Simulation summary

non-crystalline InGaZnO₄, O atom (bonded to 2 In and 1 Ga; 2.48 Å from the defect) at interstitial H (charge -1; as H on metal; nearest metals In at 1.7 Å, Ga at 1.9 Å, Ga at 2.9 Å, In at 3.4 Å and In at 3.5 Å) by r²SCAN (remark: such values missed their lab check; a learned potential made the glass; usually not the lowest form at this charge) → quadrupole coupling C_Q of ¹⁷O 5.62 MHz, field-gradient asymmetry η 0.35